Simulation summary

Calculations on a Ga atom (bonded to 4 O; 3.63 Å from the defect) at an O vacancy (charge +2; the missing O was bonded to 1 In, 1 Ga and 2 Zn; nearest metals Zn at 1.9 Å, Ga at 2.4 Å, Zn at 2.5 Å, In at 2.6 Å and Ga at 3.4 Å) in amorphous InGaZnO4 with r²SCAN (remark: such values missed their lab check; a learned potential made the glass; includes a lasting rearrangement of the glass) yield a ⁷¹Ga quadrupole coupling constant (C_Q) of 17.3 MHz and a quadrupole asymmetry parameter η of 0.43.